| Crystal | System | Method | Remark | Distance from the attacked Te to the leaving O [Å] | Distance from the attacked Te to the molecule's N [Å] | Distance from the molecule's N to the transferred H [Å] | Distance from the leaving O to the transferred H [Å] |
|---|---|---|---|---|---|---|---|
| TeO2 glass | reaction Te-O + NH3 → Te-NH2 + H-O of one molecule with one Te-O bond, state: pre-reaction complex, site: one bond selected for low TS energy, length: 1.95 Å, attacked Te neighbours: 4 O, leaving O neighbours: 2 Te, bond angle at leaving O: 134° | r²SCAN+rVV10 | a learned potential made the glass | 1.98 | 2.18 | 1.04 | 2.34 |